Simulation summary

formula & symmetry & case & theory & remark & A$_{iso}$(⁶⁹Ga) [MHz] & b(⁶⁹Ga) (axial hf term, A∥ = a + 2b) [MHz] \\
\hline
β-Ga$_2$O$_3$ & C2/m, no. 12 & Ca-on-Ga substitution next to a Si-on-Ga substitution, charge +1, spin 1/2, on the Ga site with 4 O at a mean 1.84 Å and the Ga site with 6 O at a mean 2.00 Å, about C1 symmetry, nucleus: Ga with 4 O at 1.83 to 1.87 Å, 4.28 Å from the atom with the most spin & DFT-HSE06 & the isotropic part lacks core polarization & -6.56 & 1.35 \\
wurtzite GaN & P63mc & B on Ga's site next to Mn on Ga's site, charge 0, spin 2, about C1 symmetry, nucleus: Ga with 4 N at 1.93 to 1.99 Å, 3.12 Å from the atom with the most spin & r2SCAN on HSE06 geometries & the isotropic part lacks core polarization; in a test radical the isotropic part was over 25% off the all-electron value & 14.8 & 1.10 \\
cubic GaP & - & Cr-on-Ga substitution, charge -2, spin 5/2, about Td symmetry, nucleus: Ga with 4 P at 2.35 to 2.36 Å, 7.72 Å from the atom with the most spin, mean of 12 alike & PBEsol on HSE06 geometries & the isotropic part lacks core polarization & 4.21 & 0.15 \\